First-principles data

1. CaCu2SSiTe3 in Pc, monoclinic: PBEsol+D3(BJ) (remark: doubtful) directional harmonic mean hole mass ⟨1/mh*⟩⁻¹ 0.362 m_e
2. InGa3N2As2 in P3m1: PET-OMAD-S (machine-learned potential) E_form -0.12 eV/atom
3. CsGeS3 in P-1: SCAN+rVV10 (remark: doubtful: it includes the strain energy of another functional's geometry) E_form -0.84 eV/atom
4. Cu6MoO8 in Pm-3, cubic: SevenNet-0 (machine-learned potential) atomic volume 11.3 A^3/atom
5. B2Cd2O7Si in P-421m, tetragonal: HSE06 theoretical Eg^dir 5.045 eV
6. HfSb2Sr in R-3m, rhombohedral: r2SCAN E_form -0.92 eV/atom
7. hexagonal Ni3Sn, under uniaxial strain of +3% in the [11-20] direction, other dimensions fixed: r2SCAN average distance from each atom to its closest neighbor 2.555 angstrom, shortest Ni–neighbor distance in the first coordination shell 2.526 angstrom, maximum first-shell Ni–neighbour separation r_max 2.840 angstrom
8. Hf2O8TiZr in Pm, monoclinic: r2SCAN electron effective mass 1.41 m_e
9. Co2NiZnZr4 in R-3m, rhombohedral: PBEsol (remark: without LO-TO splitting) highest optical phonon frequency at Γ 222 cm⁻¹
10. Al5CoMoTi3 in P4mm, tetragonal: r2SCAN atomic volume 14.9 A^3/atom
11. BiIn in P4/nmm, tetragonal, (110)-plane biaxial strain: +2.4%: r2SCAN out-of-plane strain ε⊥ for the (110) orientation -1.972 %
12. MoRh2TaTi2 in P4mm, tetragonal: HSE12s incompressibility 183 GPa
13. Cu2PtSc2 in I4/mmm, tetragonal: r2SCAN volumetric mass density 8.549 g cm⁻³, average distance from each atom to its closest neighbor 2.681 angstrom, cell length a 3.321 angstrom, c lattice constant 14.52 angstrom, mean bond length between the Pt site and its 14 nearest neighbours 2.995 angstrom
14. Mn2GeBr6 in P-31m, P-31m order with 67% unlike pairs: LDA magnetic moment per atom 1.11 μB per atom
15. MnSe in P63/mmc, hexagonal, parallel spin configuration: r2SCAN (remark: doubtful: it relaxed to a cell whose proportions differ from the given one's by over 8%) magnetic moment per atom 2.50 μB per atom
16. AgAl2CuIr2 in P4mm, tetragonal: PET-OMat-S (machine-learned potential) atomic volume 14.4 A^3/atom
17. BiS5SbSn2 in Cmc21, orthorhombic: PET-OMat-S (machine-learned potential) atomic volume 27.4 A^3/atom
18. N2Si in Pa-3, cubic, (001)-plane biaxial strain: +2.4%: mBJ electron effective mass 0.61 m_e
19. Ta2CrCo in P4/mmm: PBEsol stiffness matrix element C13 161.1 GPa, stiffness matrix element C33 397.5 GPa, stiffness matrix element C44 60.44 GPa, Poisson's ratio (Voigt–Reuss–Hill average) 0.362, polycrystalline longitudinal sound velocity 4.943 km s⁻¹, transverse wave speed cT in a polycrystalline solid 2.298 km s⁻¹
20. Ag3Cu3Sn2 in R3m, rhombohedral: PET-OMat-S (machine-learned potential) stiffness matrix element C11 126.3 GPa, stiffness matrix element C12 81.93 GPa, stiffness matrix element C13 66.24 GPa, stiffness matrix element C33 140.4 GPa, stiffness matrix element C44 10.28 GPa
21. PbSnTe2 in C2/m, monoclinic: B1WC (remark: doubtful: it includes the strain energy of another functional's geometry) ΔE relative to the C2/m configuration -0.165 meV per atom
22. AlBiGaN in P3m1, trigonal: HSE06 theoretical energy band gap 0.00 eV
23. Ir4CuZnGa2 in P4/mmm: PET-MAD-S 1.6 (machine-learned potential) Hill-averaged shear modulus GH 95.06 GPa, Young's modulus E in the Hill approximation 250.7 GPa, stiffness matrix element C11 362.8 GPa, stiffness matrix element C12 151.6 GPa, stiffness matrix element C13 176.0 GPa, stiffness matrix element C33 342.0 GPa
24. GaIn7P5Sb3 in R3m, rhombohedral: HSE06 atomic volume 28.2 A^3/atom